## rocksalt MgO/ZnO (110) superlattice, 2 and 1 cation planes in turn, stress-free, space group Immm, pseudocubic axes a ≤ b
PBEsol on r2SCAN+rVV10 geometries results
remark: not checked against measurements
average Born effective charge of Mg along the a axis: 2.04 e
average Z*$_{bb}$(Mg): 2.04 e
mean Born effective charge Z*$_{cc}$ of Mg: 1.99 e
average Born effective charge of Zn along the a axis: 2.21 e
average Z*$_{bb}$(Zn): 2.21 e
mean Born effective charge Z*$_{cc}$ of Zn: 2.35 e